First-principles data

[PBEsol on HSE06 geometries] monoclinic hafnium dioxide, Ba-on-Hf substitution adjacent to a Ta-on-Hf substitution, charge 0, spin 1/2, about C1 symmetry, nucleus: Hf with 7 O at 2.00 to 2.77 Å, 2.77 Å from the atom with the most spin (remark: this charge is never the stable one; the isotropic part lacks core polarization): isotropic ¹⁷⁷Hf hyperfine coupling a = -11.8 MHz, axial ¹⁷⁷Hf hyperfine coupling b (A∥ = a + 2b) = 0.03 MHz